Compound  Space group  System  Functional  Remark  Defect formation energy [eV]
PtRh2S4  I41/amd, No. 141  neutral platinum-on-rhodium antisite defect, supercell size: 28 atoms, reference: pure elements  r²SCAN  -  0.39
HfPtS2Se2  P-3m1  neutral Pt-on-Se antisite, 24-atom cell, from the pure elements  r2SCAN+rVV10  -  1.76
Ca2LaCu4Ga2  C2/m, No. 12  neutral vacancy on the calcium sublattice, supercell size: 27 atoms, reference: pure elements  r2SCAN+rVV10  -  2.32
Zr2TiGe2  P4/mbm, No. 127  neutral vacancy on the titanium sublattice, supercell size: 30 atoms, reference: pure elements  PBEsol  -  2.59
Fe4CoPdNi2  Pm, No. 6  neutral iron-on-cobalt antisite defect (site 2 of 2), supercell size: 48 atoms, reference: pure elements  PBEsol  -  0.27
Sc4AsSbBi2  P2/m, No. 10  neutral vacancy on the bismuth sublattice (site 2 of 2), supercell size: 32 atoms, reference: pure elements  HSE06  doubtful: it includes the strain energy of another functional's geometry  2.67
HfTa5N6  P-3m1  neutral Hf vacancy, 48-atom cell, from the pure elements  r²SCAN  -  1.97
K2PbSSe  P-1, No. 2  neutral vacancy on the sulfur sublattice, supercell size: 30 atoms, reference: pure elements  LDA  doubtful: it includes the strain energy of another functional's geometry  2.52
Hf6NbC7  R-3m, No. 166  neutral native carbon interstitial, supercell size: 42 atoms, reference: pure elements  r²SCAN  -  4.05
TiNb3C2N2  R3m, No. 160  neutral vacancy on the titanium sublattice, supercell size: 32 atoms, reference: pure elements  PBEsol  -  5.19
Hf3Rh3Ni2B  P-62m  neutral Rh-on-Hf antisite, 27-atom cell, from the pure elements  HSE06  doubtful: it includes the strain energy of another functional's geometry  1.87
Ru5Rh  C2/m, No. 12  neutral vacancy on the rhodium sublattice, 36-atom simulation cell, Rh-rich chemical potentials  HSE06  doubtful: it includes the strain energy of another functional's geometry  2.88